Calculations on Al on Hf's site in HfO2 (space group Pca21) with HSE06 (remark: the host's gap may be too narrow; not checked against measurements) yield a transition level above valence band (+1/-1) of 1.29 eV and a transition level below conduction band (+1/-1) of 4.79 eV.
With G₀W₀@r²SCAN + r²SCAN+rVV10 relaxation energies, we obtain for the point defect P_B in h-boron nitride (remark: an unsure finite-size correction; the host's gap may be too narrow; not converged with the cell's size; not checked against measurements) a transition level above valence band (+2/+1) of 1.64 eV.
With r²SCAN+rVV10, we obtain for Y adsorbed on free-standing monolayer 1T-SnS2 (remark: a shallow level, mostly set by the cell's size; depends on the cell's size; such values missed their lab check) a transition level above valence band (+1/0) of 1.57 eV, a transition level below conduction band (+1/0) of 0.38 eV and a transition level relative to the vacuum level (+1/0) of -5.54 eV.
With HSE06, we obtain for the intralayer S interstitial in freestanding monolayer 2H-MoS2 under 2% biaxial compressive strain (remark: the same atoms are lower as another defect; such values missed their lab check) a transition level above valence band (0/-1) of 2.09 eV, a transition level below conduction band (0/-1) of 0.41 eV and a transition level relative to the vacuum level (0/-1) of -4.19 eV.
With r2SCAN, we obtain for the B_Al–B_Al complex in aluminium nitride (in its lowest form at each charge) (remark: the pair may not be bound; its two charges lie on unlike sites or axes; not checked against measurements) a transition level above valence band (+1/0) of 0.80 eV, a pressure coefficient of the transition level's height above the valence band (+1/0) of -35 meV/GPa and a pressure coefficient of the transition level's depth below the conduction band (+1/0) of 77 meV/GPa.
Calculations on the point defect Mn_i in m-zirconium(IV) oxide with r²SCAN with HSE06 band edges (remark: a lower state may be missing; less sure for a partly filled d or f shell; the host's gap may be too narrow) yield a transition level above valence band (+3/+2) of 2.29 eV, a transition level below conduction band (+3/+2) of 2.92 eV, a transition level above valence band (+2/+1) of 3.93 eV, a transition level below conduction band (+2/+1) of 1.28 eV, a transition level above valence band (+1/-1) of 4.44 eV and a transition level below conduction band (+1/-1) of 0.76 eV.
With HISS, we obtain for the Zn_Si–Li_i complex in elemental silicon (net spin 1 μB at charge 0 and 0 μB at charge -1) (remark: this method missed its lab check) a transition level above valence band (0/-1) of 0.38 eV and a transition level below conduction band (0/-1) of 1.04 eV.
Calculations on F on Ge's site in diamond-cubic Ge (space group Fd-3m) with DD-RSH-CAM (remark: an unsure finite-size correction; not converged with the cell's size; spin-orbit coupling matters here, and is left out; a less sure level; this method missed its lab check) yield a transition level above valence band (0/-1) of 0.31 eV and a transition level below conduction band (0/-1) of 0.40 eV.